Simulation summary

Formula; Space group; Method; Remark; ΔE_mix vs. Immm SrMg5Pd2 and Immm SrIn5Pd2 [meV per atom]
Pd2In4MgSr; Immm, no. 71; optB88-vdW; doubtful: it includes the strain energy of another functional's geometry; -62.30
Pd2InMg4Sr; Immm, no. 71; optB88-vdW; doubtful: it includes the strain energy of another functional's geometry; -18.91